The etch step H2O2(g) → H2O (near the surface, with no covalent bond to it) + O (on the site's own Si and its neighbour Si), with the surface's Si-Si parted (the first reaction of H2O2 near the Si-Si back bond of (*O)(*Si)(*SiH)SiH; O inserted in one of its back bonds) on silicon (100)-(2×1) with a single hydrogen on each dimer atom (1.18 nm² supercell) was studied in r2SCAN+rVV10 (remark: not checked against measurements), where its E_ads before reaction (negative = bound) equals -0.37 eV and its ΔE_rxn (separated reactants → product) equals -5.82 eV. The etch step (*CH2)(*O)2SiF + H(g) → (*O)2SiHF + *CH2• (H• breaking the Si-C back bond, from the Si side; CH2 in place of one of the site's O neighbours) on α-cristobalite SiO2(101) with 4.9 single silanols per nm² (1.63 nm² cell) was studied in r2SCAN+rVV10 (remark: not checked against measurements), where its E_ads before reaction (negative = bound) equals -0.07 eV and its ΔE_rxn (separated reactants → product) equals 0.30 eV.